Ba2CaSe2F2 (P-4m2, #115); PBEsol; lowest ω_opt(Γ) (< 0 if imaginary): 56.36 cm^-1; orientationally averaged electronic relative permittivity εr,∞: 4.207; direction-averaged n(0): 2.051; birefringence n∥ − n⊥ relative to the optic axis: -0.103
C8H18N2O4 (C2/m, #12), under 3 GPa; PET-OMat-S+D3(BJ) (machine-learned potential); lowest ω_opt(Γ) (< 0 if imaginary): -115.7 cm^-1
MgCoFe2B (P4/mmm); PBEsol; lowest ω_opt(Γ) (< 0 if imaginary): 52.91 cm^-1
HfZrIr2Co2In2 (P-4m2, #115); LDA; lowest ω_opt(Γ) (< 0 if imaginary): 80.18 cm^-1
Na2MnS2 (Ibam, #72); HSE06 (remark: not the ground state); lowest ω_opt(Γ) (< 0 if imaginary): -26.35 cm^-1
C26H26I2N2S3 (P-1, #2); rVV10; lowest ω_opt(Γ) (< 0 if imaginary): 23.12 cm^-1
La2Cr2C3 (C2/m); SevenNet-l3i5 (machine-learned potential); lowest ω_opt(Γ) (< 0 if imaginary): 79.77 cm^-1
C14H10N2 (P2_1/c, #14); HSE06+D3(BJ); lowest ω_opt(Γ) (< 0 if imaginary): 50.24 cm^-1
TiFeSi2 (Fm-3m, #225); PET-OMat-S (machine-learned potential); lowest ω_opt(Γ) (< 0 if imaginary): 73.25 cm^-1
Mg4Sn3GeAs8 (P1); PET-MAD-S 1.6 (machine-learned potential); lowest ω_opt(Γ) (< 0 if imaginary): 49.69 cm^-1
Ba2UCoS6 (Fm-3m, #225); SevenNet-l3i5 (machine-learned potential); lowest ω_opt(Γ) (< 0 if imaginary): 29.61 cm^-1
AlSb (Cmcm); r2SCAN (remark: doubtful: it relaxed to a cell whose proportions differ from the given one's by over 8%); lowest ω_opt(Γ) (< 0 if imaginary): 72.64 cm^-1